Computed values

Crystal	Symmetry	System	Method	Remark	Formation enthalpy [eV]
ordered W0.75Mo0.25SeTe	P-6m2	v_Se^0 (next to 3 Mo), 48-atom cell, chemical potentials of the pure elements	mBEEF	doubtful: it includes the strain energy of another functional's geometry	3.13
TiS3	-	Ti_S^0 (4-fold site) in a sheet, supercell size: 32 atoms, chemical potential limit: Ti-rich	DFT (r2SCAN)	-	0.74
Li3TaO4	P2/c	neutral Li vacancy (site 1 of 6), 48-atom cell, from the pure elements	DFT (r2SCAN)	-	5.24
ordered Cd0.25Zn0.75S0.75Se0.25	Pmm2	v_S^0 (site 2 of 3), 32-atom cell, chemical potentials of the pure elements	r²SCAN+D3(BJ)-ATM	-	3.22
BaCa3Se4	P4/mmm	neutral Ba vacancy, 32-atom cell, from the pure elements	DFT (r2SCAN)	-	7.08
TaZr2TiSe8	C2/m	v_Se^0 (site 4 of 4), 24-atom cell, chemical potentials of the pure elements	PET-OMat-S (machine-learned potential)	doubtful: it includes the strain energy of another functional's geometry	2.97
Co2RhMgC	P4/mmm	Mg_Rh^0, 30-atom cell, chemical potentials of the pure elements	hybrid DFT (HSE06)	doubtful: it includes the strain energy of another functional's geometry	1.65
SnPt3La	P4mm	v_La^0, 30-atom cell, chemical potentials of the pure elements	mBEEF	doubtful: it includes the strain energy of another functional's geometry	5.08
Ge3Si8C	Cm	v_Ge^0 (next to 1 C), 36-atom cell, chemical potentials of the pure elements	DFT (LDA)	doubtful: it includes the strain energy of another functional's geometry	1.27
AlNb4C2As	P-6m2	v_Nb^0 (site 1 of 2), 32-atom cell, chemical potentials of the pure elements	DFT (r2SCAN)	-	3.13
Pt2HfS3Se3	P3m1	S_Pt^0 (next to 6 S), 36-atom cell, chemical potentials of the pure elements	r²SCAN+D3(BJ)-ATM+SOC	-	3.02
Cu2PtMn	P4/mmm	Mn_Pt^0, 32-atom cell, chemical potentials of the pure elements	DFT (LDA)	-	1.87
TaCaBa2O6	C2/m	Ba_i^0, 30-atom cell, chemical potentials of the pure elements	DFT-PBEsol	-	0.69
ordered K0.5Na0.5MgP	P4mm	v_P^0 (site 1 of 2), 24-atom cell, chemical potentials of the pure elements	PBEsol+D3(BJ)	doubtful: it includes the strain energy of another functional's geometry	3.51
CoPTe	Pmn21	neutral P vacancy, 24-atom cell, from the pure elements	r²SCAN+rVV10	doubtful: it includes the strain energy of another functional's geometry	2.49
In4PtIrSc2	Amm2	v_In^0 (12-fold site), 24-atom cell, chemical potentials of the pure elements	DFT (LDA)	doubtful: it includes the strain energy of another functional's geometry	2.27